Computed values

Cs₄CuAgAs₂ (space group C2/m) | r2SCAN+rVV10 shifted to the HSE06 gap | calculated onset above band gap 0.22 eV | onset of direct absorption at 10 per μm 2.40 eV | direct absorption at 589 nm 3.6 per μm | efficiency of an ideal solar cell 0.5 μm thick by direct absorption 23.2 %
MgAg₅Al₂ (space group I4/mmm) | r2SCAN meta-GGA | nearest neighbours (Ag–Ag) 2.79 Å | nearest neighbours (Ag–Al) 2.79 Å | nearest neighbours (Mg–Ag) 2.79 Å
Cs2RbBi2Cl9 (space group P321) | r2SCAN+rVV10 shifted to the HSE06 gap | refractive index at long wavelengths 1.90 | electronic permittivity 3.59 | refractive index at 589 nm 1.96 | birefringence at long wavelengths 0.001 | birefringence at 589 nm 0.000 | Abbe number 17
K₃Ce₂NpN₆ (space group C2/m) | r2SCAN meta-GGA | field gradient Vzz (Ce) 32.3 ×10²¹ V/m² | field gradient's asymmetry (Ce) 0.01 | field gradient Vzz (Np) 67.7 ×10²¹ V/m² | field gradient's asymmetry (Np) 0.01
BaAc2Mn2O7 (space group I4/mmm) | r2SCAN+U | reflectance (450 nm) 9 % | reflectance (550 nm) 10 % | reflectance (633 nm) 12 % | reflectance (650 nm) 15 %
Sr2YInTe5 (space group Cmc21) | r2SCAN+rVV10 | bulk over shear modulus 1.84 | longitudinal sound speed 3.31 km/s | transverse sound speed 1.86 km/s | mean sound speed 2.07 km/s | Debye temperature 190 K | minimum lattice thermal conductivity 0.37 W/(m K)
La₅Ru₂Sn (space group I4/mcm) | r2SCAN meta-GGA | volume 28.9 Å³/atom
PbUO₄ (lead uranate) (space group Pbcm) | r2SCAN shifted to the HSE06 gap | onset of direct absorption at 1 per μm 3.82 eV | calculated onset above band gap 0.68 eV | onset of direct absorption at 10 per μm 4.33 eV | direct absorption at 589 nm 0.00 per μm | efficiency of an ideal solar cell 0.5 μm thick by direct absorption 0.8 %
Sr₂SnN (space group Cmcm) | r2SCAN+rVV10 | plasma frequency 3.72 eV | rms Fermi velocity 7.65 ×10⁵ m/s | resistivity times mean free path 31.6 ×10⁻¹⁶ Ω m² | lowest plasma frequency 0.44 eV | highest plasma frequency 5.83 eV | resistivity times mean free path along best axis 14.5 ×10⁻¹⁶ Ω m²
Fe₃CoPt₄ (space group Pmma) | r2SCAN meta-GGA | mean Bader basin volume (Fe) 9.9 Å³ | mean Bader basin volume (Co) 10.3 Å³ | mean Bader basin volume (Pt) 17.6 Å³
Zn₂(SeO₃)F₂ (space group Pnma) | r2SCAN shifted to the HSE06 gap | refractive index at 589 nm (along a) 1.82 | refractive index at 589 nm (along b) 1.86 | refractive index at 589 nm (along c) 1.74
Sr₃Ga₂Sb₄ (space group C2/c) | r2SCAN+rVV10 | calculated band gap 0.30 eV
TiRu₄Sn₃ (space group I4/mmm) | r2SCAN meta-GGA | states at the Fermi level 0.13 per eV per atom
Co₂Rh₅Pt₅ (space group C2/m) | r2SCAN + spin-orbit coupling | magnetic anisotropy constant 0.94 MJ/m³ | magnetic anisotropy energy 0.50 meV per magnetic atom | magnetic anisotropy field 3.8 T | magnetic hardness parameter 1.75 | bound on the energy product 77 kJ/m³ | spin magnetisation 0.62 T
Y₂Ni₄Ge₃Si (space group P4̄m2) | r2SCAN meta-GGA | width of hyperbolic range 0.00 eV | mean interband ε2 from 800 to 2500 nm 28
KCe₂S₆ (space group Immm) | r2SCAN+rVV10 | calculated whole band gap of the insulating spin 1.64 eV
Sc3Te2Se (space group C2/m) | r2SCAN meta-GGA | states at Fermi level with spin-orbit coupling 0.40 per eV per atom
YInSe2 (space group R-3m) | r2SCAN+rVV10 | distance to the next valence band 1.61 eV
Zr₃Ir₂Cu (space group Cmmm) | r2SCAN meta-GGA | permittivity at 633 nm (ε1) -6.4 | permittivity at 633 nm (ε2) 13
ScTiCr₄ (space group I4̄m2) | r2SCAN meta-GGA (remark: With all its spins parallel, the crystal lies 63 meV per spin above this order in r2SCAN, which is far less than in the model. So its spins don't follow the model, and none of these values can be relied on) | mean spins with what they induce (Cr) 1.72 μB
Rb3K2AgI6 (space group C2/m) | r2SCAN+rVV10 | calculated least direct gap 3.35 eV | calculated band gap with spin-orbit coupling 3.22 eV
Hf2ZrMn (space group Cmcm) | r2SCAN meta-GGA | states at the Fermi level per eV per atom of its element (Hf 5d) 0.71 | states at the Fermi level per eV per atom of its element (Zr 4d) 0.68 | states at the Fermi level per eV per atom of its element (Mn 3d) 0.35
Zr3Co3Zn (space group Cmcm) | r2SCAN meta-GGA | resistivity times mean free path along worst axis 29.3 ×10⁻¹⁶ Ω m²
Rb₂Mo(IO₃)₆ (space group R3̄) | r2SCAN meta-GGA | quadrupole coupling size (Mo) 7.70 MHz | highest NQR line (Mo) 2.31 MHz | field gradient Vzz (I) -54.2 ×10²¹ V/m² | field gradient's asymmetry (I) 0.31 | quadrupole coupling size (I) 902 MHz | highest NQR line (I) 266 MHz
Ra2ZnF6 (space group I4/mmm) | r2SCAN meta-GGA | r2SCAN gap without the coupling 5.50 eV
Y₂Au₃GaAl₄ (space group P4̄m2) | r2SCAN meta-GGA | mean Bader charge (Y) 1.74 e | mean Bader charge (Au) -2.95 e | mean Bader charge (Ga) -1.02 e | mean Bader charge (Al) 1.60 e
Ce₂N₂Se (space group P6₃/mmc) | r2SCAN meta-GGA | electron mass (in the ab plane) 5.2 m_e | electron mass (along c) 3.6 m_e
Y₂IrPtIn₄ (space group Amm2) | r2SCAN meta-GGA | plasma frequency 4.08 eV | rms Fermi velocity 5.25 ×10⁵ m/s | resistivity times mean free path 16.4 ×10⁻¹⁶ Ω m² | lowest plasma frequency 3.90 eV | highest plasma frequency 4.39 eV | resistivity times mean free path along best axis 15.2 ×10⁻¹⁶ Ω m²
TaRhIr₂ (space group P4/mmm) | r2SCAN meta-GGA | calculated band gap with spin-orbit coupling 0.00 eV
Ta3MoSeS7 (space group R3m) | r2SCAN+rVV10 | electrons per atom (filled shells, Ta 5d) 3.8 | electrons per atom (filled shells, Mo 4d) 5.2 | band centre from the Fermi level (filled shells, Mo 4d) -3.05 eV | electrons per atom (filled shells, Se 4p) 4.2 | band centre from the Fermi level (filled shells, Se 4p) -3.39 eV | electrons per atom (filled shells, S 3p) 4.4
CrCo₂InC (space group P4/mmm) | r2SCAN meta-GGA | resistivity times mean free path along worst axis 17.2 ×10⁻¹⁶ Ω m² | spin polarisation of current -3 %
C₁₀H₁₉NO (space group P2₁) | HSE06 hybrid DFT | calculated least direct gap 6.42 eV | calculated band gap with spin-orbit coupling 6.42 eV